Simulation summary

tetragonal Y₂Ir₃PdGa₄ in P-4m2, neutral Pd_Ir (4-fold site), 30-atom cell, μi = μi(pure element) / HSE06 (remark: doubtful: it includes the strain energy of another functional's geometry) / defect formation enthalpy ΔHf: -0.29 eV
SrLa2Ag2Al7 in C2/m, neutral La-on-Ag antisite, 36-atom cell, from the pure elements / r²SCAN / defect formation enthalpy ΔHf: 1.73 eV
tetragonal Ca₂Pd₃AuSi₄ in P-4m2, neutral Va_Pd (site 1 of 3), 40-atom cell, μi = μi(pure element) / PBEsol / defect formation enthalpy ΔHf: 2.20 eV
BeCd2Zn5Te8 in R3m, neutral Te vacancy (site 3 of 8), 48-atom cell, from the pure elements / HSE06 / defect formation enthalpy ΔHf: 3.05 eV
cubic CsCdCl₃ in Pm-3m, neutral Va_Cl, 35-atom cell, μi = μi(pure element) / LDA (remark: doubtful: it includes the strain energy of another functional's geometry) / defect formation enthalpy ΔHf: 2.49 eV
tetragonal CaRu₂Zn₂B in P4/mmm, neutral Va_B, 24-atom cell, μi = μi(pure element) / PET-MAD-S 1.6 (machine-learned potential) / defect formation enthalpy ΔHf: 1.81 eV
Sn2Si6C5Ge3 in Pm, neutral Ge vacancy (site 3 of 3), 32-atom cell, from the pure elements / PBEsol / defect formation enthalpy ΔHf: 0.38 eV
Zr2TiMoC4 in C2/m, neutral Ti vacancy, 32-atom cell, from the pure elements / HSE06 (remark: doubtful: it includes the strain energy of another functional's geometry) / defect formation enthalpy ΔHf: 7.29 eV